LiBeSb (P4/nmm) / PET-OMAD-S (machine-learned potential) / enthalpy of formation: -0.25 eV/atom
Au₂CuIn (P6̄m2) / r2SCAN+D3(BJ) / enthalpy of formation: 0.04 eV/atom
AuSn₃ (Pm3̄m) / DFT-PBEsol / enthalpy of formation: 0.00 eV/atom
LiMg₇ (P6̄m2) / DFT-PBEsol / enthalpy of formation: -0.02 eV/atom
NiCuAl (Imm2) / DFT (r2SCAN) (remark: doubtful: it includes the strain energy of another functional's geometry) / enthalpy of formation: -0.36 eV/atom
Sc2YN3 (I4/mmm) / TPSS (remark: doubtful: it includes the strain energy of another functional's geometry) / enthalpy of formation: -1.89 eV/atom
WMo₂ (P3̄m1) / SevenNet-0 (machine-learned potential) / enthalpy of formation: -0.02 eV/atom
HfC2 (P6/mmm) / DFT-PBEsol / enthalpy of formation: 0.67 eV/atom
ordered Ta₀.₅Nb₀.₅C (P4/mmm), 1:1 superlattice / DFT-PBEsol / enthalpy of formation: -0.66 eV/atom
TiAl2Ru3 (P4/mmm) / DFT-PBEsol / enthalpy of formation: -0.70 eV/atom
CsZnCl₃ (Pm3̄m) / PBEsol+D3 / enthalpy of formation: -1.64 eV/atom
RuWMo₂ (Fm3̄m) / DFT-PBEsol / enthalpy of formation: 0.20 eV/atom
ordered Sc₀.₂₅Ga₀.₂₅Al₀.₅N (R3m) / PET-MAD-S 1.6 (machine-learned potential) / enthalpy of formation: -1.30 eV/atom
BGaP2 (P-4m2) / PET-OMat-S (machine-learned potential) / enthalpy of formation: -0.20 eV/atom
Sc₂Ge (P6₃/mmc) / DFT (r2SCAN) / enthalpy of formation: -0.67 eV/atom
WMoN (R3m) / SevenNet-l3i5 (machine-learned potential) / enthalpy of formation: -0.14 eV/atom
TiAgIn₂ (P3m1) / MACE-MPA-0 (machine-learned potential) / enthalpy of formation: 0.10 eV/atom
CdSnSe₂ (P4̄m2) / DFT-PBEsol / enthalpy of formation: -0.29 eV/atom
SnWO₄ (I4₁md) / LAK (remark: doubtful: it includes the strain energy of another functional's geometry) / enthalpy of formation: -1.89 eV/atom; vs expt.: SnWO4 (phase not stated): formation enthalpy -1163 kJ/mol (298 K)
antiperovskite Ti3InC (Pm-3m) / PET-OMat-S (machine-learned potential) / enthalpy of formation: -0.57 eV/atom
GaAl₂NP₂ (P3m1) / PET-OMat-S+D3(BJ) (machine-learned potential) / enthalpy of formation: -0.48 eV/atom
ordered Hf₀.₇₅Ti₀.₂₅N (Pm3̄m) / DFT (r2SCAN) / enthalpy of formation: -1.88 eV/atom
Ag₃Pd (Pm3̄m) / DFT-PBEsol / enthalpy of formation: -0.05 eV/atom
TiNbMoAl₅ (P4/mmm) / DFT-PBEsol / enthalpy of formation: -0.27 eV/atom